Simulation summary

| Compound | Space group | Method | Result |
|---|---|---|---|
| ordered In0.5Al0.5P0.25Sb0.25As0.5 | Cmm2, orthorhombic | MACE-MPA-0 (machine-learned potential) | G_VRH 26.80 GPa; modulus of elasticity (Hill average) 70.19 GPa; highest Γ-point phonon frequency of the simulation cell 364.6 cm⁻¹; mixing energy relative to In2Al2PAs3 and In2Al2PSb3 in the Cmm2 structure 15.06 meV atom⁻¹; Poisson's ratio (Hill) 0.309; empirically estimated Vickers hardness 4.047 GPa |
| Na3TeF | Pm-3m | PET-MAD-S 1.6 (machine-learned potential) | G_VRH 29.57 GPa; modulus of elasticity (Hill average) 69.34 GPa; second-order elastic constant C11 83.35 GPa; second-order elastic constant C12 11.24 GPa; second-order elastic constant C44 25.90 GPa; Poisson's ratio (Hill) 0.172 |
| MnAlSi | I4mm | DFT (PBEsol) | G_VRH 144.5 GPa; modulus of elasticity (Hill average) 342.8 GPa; second-order elastic constant C11 333.5 GPa; second-order elastic constant C12 108.3 GPa; second-order elastic constant C13 116.1 GPa |
| Sc2Y3 | R-3m, rhombohedral | PET-OMat-S (machine-learned potential) | G_VRH 18.39 GPa; modulus of elasticity (Hill average) 47.75 GPa; second-order elastic constant C11 70.19 GPa; second-order elastic constant C12 27.80 GPa; second-order elastic constant C13 21.21 GPa; second-order elastic constant C33 74.56 GPa |
| Al6PAs2Sb3 | Cm, monoclinic | MACE-MPA-0 (machine-learned potential) | G_VRH 29.72 GPa; modulus of elasticity (Hill average) 77.20 GPa; highest Γ-point phonon frequency of the simulation cell 386.5 cm⁻¹; Poisson's ratio (Hill) 0.299; empirically estimated Vickers hardness 4.488 GPa; longitudinal wave speed cL in a polycrystal 5.216 km/s |
| LiNaPb2Br6 | R3 | PET-OMat-S+D3(BJ) (machine-learned potential) | G_VRH 7.08 GPa; modulus of elasticity (Hill average) 19.07 GPa; second-order elastic constant C11 31.03 GPa; second-order elastic constant C12 18.98 GPa; second-order elastic constant C13 16.07 GPa; second-order elastic constant C33 25.29 GPa |
| MgCdHg2S4 | I-42m | PET-OMAD-S (machine-learned potential) | G_VRH 16.51 GPa; modulus of elasticity (Hill average) 45.26 GPa; second-order elastic constant C11 71.30 GPa; second-order elastic constant C12 52.67 GPa; second-order elastic constant C13 52.13 GPa; second-order elastic constant C33 68.07 GPa |
| Ni8CuAu | C2/m | PET-OMat-S (machine-learned potential) | G_VRH 70.70 GPa; modulus of elasticity (Hill average) 188.3 GPa; highest Γ-point phonon frequency of the simulation cell 278.7 cm⁻¹; mixing energy relative to Ni4Cu and Ni4Au in the Immm structure 2.052 meV atom⁻¹; Poisson's ratio (Hill) 0.332; longitudinal wave speed cL in a polycrystal 5.187 km/s |
| BaNiCu2 | R3m | SevenNet-0 (machine-learned potential) | G_VRH 19.52 GPa; modulus of elasticity (Hill average) 50.89 GPa; second-order elastic constant C11 110.9 GPa; second-order elastic constant C12 53.29 GPa; second-order elastic constant C13 12.26 GPa; second-order elastic constant C33 53.82 GPa |
| Zn6S5Se | C222 | hybrid DFT (HSE06) | G_VRH 33.57 GPa; modulus of elasticity (Hill average) 87.27 GPa; Poisson's ratio (Hill) 0.300; longitudinal wave speed cL in a polycrystal 5.243 km/s; vt (polycrystal) 2.804 km/s; Debye temperature ΘD from the average sound velocity 340.9 K |
| CsLu2Br7 | Cmmm | DFT (r2SCAN) | G_VRH 16.31 GPa; modulus of elasticity (Hill average) 41.60 GPa; Poisson's ratio (Hill) 0.275; longitudinal wave speed cL in a polycrystal 3.257 km/s; vt (polycrystal) 1.814 km/s; Debye temperature ΘD from the average sound velocity 184.0 K |
| Bi3SbS2Se2Te2 | Pm, monoclinic | PET-OMat-S+D3(BJ) (machine-learned potential) | G_VRH 17.61 GPa; modulus of elasticity (Hill average) 44.98 GPa; highest Γ-point phonon frequency of the simulation cell 229.4 cm⁻¹; mixing energy relative to Sb2SSeTe and Bi2SSeTe in the Pm structure 1.086 meV atom⁻¹; Poisson's ratio (Hill) 0.277 |
| GaIn3Ti2Dy | Fmm2, orthorhombic | PET-OMat-S (machine-learned potential) | G_VRH 41.47 GPa; modulus of elasticity (Hill average) 105.4 GPa; highest Γ-point phonon frequency of the simulation cell 248.5 cm⁻¹; mixing energy relative to DyTi2Ga4 and DyTi2In4 in the I4/mmm structure 19.28 meV atom⁻¹; Poisson's ratio (Hill) 0.271; longitudinal wave speed cL in a polycrystal 4.163 km/s |
| Sc2Se2Te | Immm, orthorhombic | PET-OMAD-S (machine-learned potential) | G_VRH 30.41 GPa; modulus of elasticity (Hill average) 73.46 GPa; Poisson's ratio (Hill) 0.208; longitudinal wave speed cL in a polycrystal 4.126 km/s; vt (polycrystal) 2.506 km/s; Debye temperature ΘD from the average sound velocity 279.1 K |
| Al4Rh2Ir | Cmmm, orthorhombic | MACE-MPA-0 (machine-learned potential) | G_VRH 91.60 GPa; modulus of elasticity (Hill average) 234.1 GPa; Poisson's ratio (Hill) 0.278; longitudinal wave speed cL in a polycrystal 6.110 km/s; vt (polycrystal) 3.388 km/s; Debye temperature ΘD from the average sound velocity 455.2 K |
| Ni3Pd3Co | R3m, rhombohedral | EAM (force field) | G_VRH 52.29 GPa; modulus of elasticity (Hill average) 141.2 GPa; second-order elastic constant C11 245.0 GPa; second-order elastic constant C12 122.4 GPa; second-order elastic constant C13 103.9 GPa; second-order elastic constant C33 259.1 GPa |